A Ga atom (with a share of the trapped electrons; neighbours O at 1.92, 1.94 and 1.95 Å; nearest metal Zn at 2.51 Å; 1.69 Å from the defect) at an O vacancy holding one H (charge -1; as H on metal; the missing O was bonded to 1 Ga and 2 Zn; nearest metals Zn at 1.6 Å, Ga at 1.7 Å, Zn at 2.1 Å, Zn at 3.2 Å and Ga at 3.3 Å) in non-crystalline In–Ga–Zn oxide with [In]:[Ga]:[Zn] = 1:1:2 was studied in LAK on r2SCAN geometries (remark: such values missed their lab check; a learned potential made the glass; it may ionize in a larger cell; metals trap two of the electrons, and in HSE06 such forms are almost never as stable as charge +1), where its quadrupole coupling C_Q of ⁷¹Ga equals -28.0 MHz and its field-gradient asymmetry η equals 0.19.
Within RPBE, a Si dangling bond (backed by two Si and one O) near the interface of HfSiO4 on Si(001) (0.6 Å into the Si from interface 2, the lower (001) face of Si against HfSiO4, total charge 0, reaction: Si-H → bare Si + H on a nearby anion) (remark: one path at one site in one model; the same calculation in HSE06 missed its lab check) is found to have a forward barrier of 2.27 eV, a reverse barrier of 0.49 eV and a reaction energy (final less initial state) of 1.77 eV.
Within r2SCAN+rVV10, a loss peak (mostly the bend of OH bonded to Hf and Si) in the infrared difference spectrum (after less before, reacting groups only, field normal to the surface, 20 cm-1 line width) of the step O-HfI3* + H → O-HfI2* + HI (earlier: HfI4 binds at O-H and loses I as HI) on α-cristobalite SiO2(101) surface with 4.9 single silanol groups per nm² (1.6 nm² cell) (remark: such values missed their lab check in r2SCAN+rVV10; the product may have lower forms) is found to have a harmonic wavenumber of 1153 cm-1.
Within DFT-r2SCAN, a tungsten atom occupying a lanthanum lattice site in cubic La2O3 (on the 24d site with 6 O neighbours at a mean 2.45 Å) (remark: this charge state isn't settled; may be far off, from a poor partition) is found to have a Bader charge of the W atom (defect charge -2) of 1.35 e.
Within r2SCAN ΔSCF on r2SCAN+rVV10 geometries, a surface Co atom (bonded to H and 9 Co, and to N of the adsorbate; 0.2 Å above the adsorbate-free surface's top heavy atom) beside the adsorbed product of the step NH3 → NH2* + H* (NH3 dissociates at a bond to H) on pristine Co(0001) (coverage 1.19 per nm²) (remark: its calibration, in a metal, may not carry over; the product may have lower forms; about the mean of a spin-split line) is found to have a core-level Co 2p3/2 binding energy (from the Fermi level, calibrated to one measured line) of 778.41 eV.
A Ga atom (bonded to 4 O; to 5 O without the defect; 2.37 Å from the defect) at an O vacancy (charge +2; the missing O was bonded to 3 In and 1 Ga; nearest metals In at 2.2 Å, In at 2.3 Å, Ga at 2.4 Å, In at 2.5 Å and In at 3.3 Å) in non-crystalline In–Ga–Zn oxide with [In]:[Ga]:[Zn] = 2:1:1 was studied in DFT-r2SCAN (remark: not checked against measurements; a learned potential made the glass; without the cell's charged background, about 0.2 eV higher per unit of positive charge; with the core hole its sign may differ), where its initial-state Ga 1s binding-energy shift (relative to its element's mean in the defect-free film) equals 0.70 eV and its initial-state Ga 1s binding-energy shift (relative to the same atom without the defect) equals 0.50 eV.
Within DFT-HSE06, the tungsten–sulfur complex (W(Hf)–S(O)) in baddeleyite-type HfO2 (charge -1, spin 3/2, on the O site with 3 Hf at a mean 2.08 Å, about C1 symmetry, nucleus: O with 2 Hf at 1.99 to 2.11 Å and 1 W at 2.02 Å, 2.02 Å from the atom with the most spin) is found to have a principal ¹⁷O hyperfine value (smallest in size) of -1.15 MHz, a principal ¹⁷O hyperfine value (middle in size) of -2.37 MHz, a principal ¹⁷O hyperfine value (largest in size) of 4.45 MHz and a core-polarization part of the isotropic ¹⁷O hyperfine coupling of 1.77 MHz.
Within DFT-r2SCAN, Co_i in amorphous Ge2As3Se5 (charge 0, mean over cells' lowest sites) (remark: this method missed its lab check; a learned potential made the glass; the guest binds to a flaw of the glass in some cells) is found to have a distance from Co to its nearest atom of 2.30 Å.
The recoil ejection of CuS from the surface of (111) surface of copper, initially bare, with 1.5 sulfur atoms added per square nanometer (kick along the outward normal to the group CuS as a whole with ligands that it shared with its neighbours, which has 9 Cu-Cu and 2 S-Cu bonds to the surface and whose Cu lies 1.60 Å below the highest atom, 0.66 nm² cell at 0 K) was studied in r2SCAN molecular dynamics (remark: not checked against measurements), where its outward kinetic energy left to the CuS once it has escaped (estimated after a recoil of 9.019 eV) equals 1.01 eV.
Interstitial Mg at the threading screw (c-type) dislocation in AlN [P6_3mc] (Burgers vector [0001], line along [0001], lowest core structure found, one defect per 10.0 Å of line) was studied in DFT-r2SCAN, where its distance from Mg to its nearest atom (in the bulk, charge +2) equals 2.01 Å and its Löwdin charge of Mg (in the bulk, charge +2) equals 1.74 e.
An In atom (neighbours O at 2.13, 2.18, 2.19, 2.20 and 2.60 Å; nearest metal Zn at 3.06 Å; 2.04 Å from the defect) with the most spin in its sphere at an O vacancy with one H 2.4 Å away (charge 0; as H on metal; the missing O was bonded to 2 In, 1 Ga and 1 Zn; the metals nearest to the vacant site are In at 2.0 Å, In at 2.0 Å, In at 2.6 Å, In at 3.3 Å and Ga at 3.5 Å) in non-crystalline In–Ga–Zn oxide with [In]:[Ga]:[Zn] = 5:1:3 was studied in HSE06 on r2SCAN geometries (remark: a learned potential made the glass; the structure isn't a minimum in HSE06; it may ionize in a larger cell; this form is never the stable one in HSE06), where its net s spin on the atom (in its PAW sphere) equals 0.110 electrons, its net p spin on the atom (in its PAW sphere) equals 0.045 electrons and its net d spin on the atom (in its PAW sphere) equals 0.008 electrons.
Within DFT-r2SCAN, a Ga atom (bonded to 4 O; 1.92 Å from the defect) at an O vacancy (charge +2; the missing O was bonded to 3 Ga; nearest metals Ga at 1.9 Å, Ga at 2.4 Å, Ga at 2.7 Å, Ga at 3.0 Å and Ga at 3.2 Å) in am-Ga2O3 (remark: such values missed their lab check; a learned potential made the glass) is found to have a quadrupole coupling C_Q of ⁷¹Ga of -16.2 MHz and a field-gradient asymmetry η of 0.23.
Vacancy-mediated migration of platinum in TaN [P-6m2] (on N's site, paired with a vacancy of N) was studied in optB86b-vdW on r2SCAN geometries (remark: not checked against measurements; the host rearranges differently round the pair and the lone vacancy), where its solute-vacancy binding energy (positive if they attract) equals 1.08 eV.
The silicon–nitrogen complex (Si(Zr)–N(O)) in monoclinic ZrO2 (in its lowest form at each charge) was studied in DFT-r2SCAN (remark: its two charges lie on unlike sites or axes; not checked against measurements), where its transition level above valence band (+2/-1) equals 1.49 eV, its pressure coefficient of the transition level's height above the valence band (+2/-1) equals 9 meV/GPa and its pressure coefficient of the transition level's depth below the conduction band (+2/-1) equals -8 meV/GPa.
Within r2SCAN+rVV10, an α-In2Se3-type Ga2SeTe2 monolayer ordered Te-Ga-Se-Ga-Te upward (in a form with one fourfold metal, as in the polar form, but sheared, on its own relaxed lattice) (remark: not checked against measurements; the gap closes away from the polar form, so it's sensitive to the k-mesh; the polar form has no barrier to reversal) is found to have an energy relative to the polar form of -5.21 meV per 5-atom cell.
A gain peak (mostly the O-H stretch of weakly hydrogen-bonded OH bonded to two Al; the higher in wavenumber of 2 such) in the infrared difference spectrum (after less before, reacting groups only, field normal to the surface, 20 cm-1 line width) of the step Ru(chd)(CO)3 → Ru(chd)(CO)2* + CO (chd = 1,3-cyclohexadiene) on hydroxylated α-Al2O3(0001) surface with 15.3 bridging OH groups per nm² (1.4 nm² cell) was studied in r2SCAN+rVV10 (remark: such values missed their lab check in r2SCAN+rVV10; the product may have lower forms), where its harmonic wavenumber equals 3857 cm-1.
W on the Al site at the coincidence interface between RuAl(110) and Ta-terminated TaN(0001) in the WC structure (one solute atom per 1.51 nm², matched at 6:10 surface cells, rotated by 24.7°, TaN strained by 1.6% and -0.5%) was studied in RPBE (remark: the same calculation in r2SCAN missed its lab check; an idealized interface, with no sites tried inside the TaN; the conductor would break within itself first), where its Rice-Wang change in the work of separation per solute atom (negative if embrittling) (solute on the RuAl fracture surface) equals -0.22 eV.
The reaction Si-C + H2S → Si-SH + H-C of one molecule with one Si-C bond in amorphous silicon oxycarbide with 9% C and no H (modelled as Si42C10O64) (at one 1.94 Å bond picked for a low transition state, with the attacked Si bonded to 3 O and 1 C, and the leaving C to 4 Si at angles of 106°, 110° and 114° to the bond) was studied in transition-state theory on r2SCAN+rVV10 (remark: not checked against measurements; the glass is a bond-switching model; no tunnelling or back reaction), where its log10 of the prefactor in s⁻¹ (including the zero-point term, 900 °C) equals 10.5.
Within DD-PBE0 on HSE06 geometries, Li on Mg's site next to Li on Mg's site in MgO [Fm-3m] (charge -1, spin 1/2, about C2v symmetry, nucleus: O with 6 Mg at 2.10 to 2.17 Å, 2.78 Å from the atom with the most spin) (remark: HSE06, which gave the structure, may spread the hole too far) is found to have an isotropic ¹⁷O hyperfine coupling a of -14.2 MHz, an axial ¹⁷O hyperfine coupling b (A∥ = a + 2b) of -15.5 MHz, a quadrupole coupling eQVzz/h of ¹⁷O of -1.96 MHz and a net spin on the atom (in its Voronoi cell) of 0.088 electrons.
The recoil ejection of Cl from the surface of HCl-modified a-InGaZnO4 (6.0 HCl per nm² added to the bare surface) (kick along the outward normal to the Cl atom, which has 1 Cl-Zn bond to the surface and lies 0.59 Å below the highest atom, 1.16 nm² cell at 0 K) was studied in DFT-r2SCAN (remark: not checked against measurements; a learned potential made the glass), where its frozen-atom removal energy (to take neutral Cl far away with every atom frozen) equals 4.73 eV.
a polar o-phase (Pca21) Hf0.5Zr0.5O2 (100) film with 6 layers of metal ions and vacuum on both sides (polar axis c, Hf and Zr in alternate planes, 1×2 cell, bare, doped with 2 Sc for Hf and 1 O vacancy per 51 Å² cell, dopants in the second cation layer at the face with the lower vacuum level before doping) was studied in one-shot HSE06 on r2SCAN+rVV10 orbitals and geometries (remark: not checked against measurements; the doped film is only metastable; the k-mesh can miss a band edge), where its ionisation energy (face with the higher vacuum level before doping) equals 8.36 eV, its ionisation energy (face with the lower vacuum level before doping) equals 7.95 eV, its electron affinity (face with the higher vacuum level before doping) equals 3.34 eV, its electron affinity (face with the lower vacuum level before doping) equals 2.93 eV and its calculated band gap (counting any surface states) equals 5.02 eV.
A top Ga atom (originally bonded to 3 N and 2 Cl) carrying 2 OH (the surface has 2 Cl fewer) on 3/4-ML Cl-covered GaN(0001) (ML = one Cl per top Ga) (1.05 nm² cell) was studied in r2SCAN+rVV10 (remark: the polar slab has an unscreened field), where its Bader charge of the Ga atom equals 1.78 e, its total Bader charge of the ligands equals -1.31 e, its outward displacement of the Ga atom equals -0.08 Å, its length of the Ga atom's shortest bond to the surface equals 1.94 Å and its number of the Ga atom's remaining bonds to the surface equals 3.
Within r2SCAN-D4/SMD//B3LYP-D4, the aqueous Si–Ge oxidation reaction between H2SO5 and the Si(GeH3)(OH)2–GeH3 molecular cluster model of SiGe (3 further explicit waters, etchant at 1 mol/L, its parts already together, multistep oxidation) (remark: this method missed its lab check; the change with temperature is unreliable; ωB97M-V's barriers for Ge and SiGe are far above those from measured etch rates) is found to have a log10 of the Eyring rate per bond in s⁻¹ (80 °C, 1 mol/L of preassociated etchant) of 3.4 and a log10 of the Eyring rate per bond in s⁻¹ (130 °C, 1 mol/L of preassociated etchant) of 3.5.
the reaction Pt(MeCp)(CH3)2* → Pt(CH3)2* + (MeCp)* on Pt(111) was studied in harmonic transition-state theory on rev-vdW-DF2 (remark: this method missed its lab check on barriers; an adsorbate's ring lies on the surface, and has nearly left its metal), where its log10 of the forward rate constant in s⁻¹ (200 °C) equals 10.3, its log10 of the forward rate constant in s⁻¹ (300 °C) equals 10.9 and its log10 of the forward rate constant in s⁻¹ (400 °C) equals 11.3.